Simulation summary

[HSE06 with spin-orbit coupling] Ba1 Bi2 Sn2 (R-3m): inversion energy by HSE06 (negative if inverted) = -0.42 eV